When Cs3VOF5 in I4mm is calculated with r2SCAN+U, the formation energy per atom is -3.01 eV per atom.
When LaYPd in P2_1/c is calculated with r2SCAN, the formation energy per atom is -0.57 eV per atom.
When Ta2V4Ge3N3 in C2/c is calculated with r2SCAN, the formation energy per atom is -0.74 eV per atom.
We ran r2SCAN on BaFe2In9 in P6/mmm and found that its formation energy per atom is -0.12 eV per atom.